Computed values

Formula, Symmetry, Functional, Result
Ba3AgTa2O9, "C2/m, No. 12", r²SCAN, net magnetic moment μ 0.00 μB per atom
NiPdCu6, "P4/mmm, No. 123", r²SCAN, average Bader charge of Ni -0.07 e; average Bader charge of Pd -0.40 e; average Bader charge of Cu 0.08 e
Sr2Rh3PtAs4, "P-4m2, No. 115", r²SCAN, worst-axis resistivity scaling figure of merit ρ_0 × λ 42.3 ×10⁻¹⁶ Ω m²
CsK(SH)2, "Pm, No. 6", r2SCAN+rVV10, hull distance 46 meV/atom; E_coh 2.99 eV/atom; mass per unit volume 2.47 g/cm^3
Y2MoSiO8, "I-4, No. 82", HSE06, calculated E_g 3.72 eV
YSi4B18C, "C2/m, No. 12", r²SCAN, electron mass 13° off the ab-plane normal 0.48 m_0; electron effective mass along [010] 0.51 m_0; effective mass m_n* for electrons 13° away from the a axis 0.95 m_0
CsN3O4, "Pca21, No. 29", r²SCAN, "electron effective mass for density of states calculations 22 m_0; effective density of states in the conduction band at 300 K 2.6e+21 cm⁻³; energy difference between the first and second conduction bands 0.00 eV; hole eff. mass 36 m_0; m*_DOS,h 19 m_0; effective density of states at the valence band edge at 300 K 2e+21 cm⁻³"
MgIn2, "Cmcm, No. 63", r²SCAN, worst-axis resistivity scaling figure of merit ρ_0 × λ 11.9 ×10⁻¹⁶ Ω m²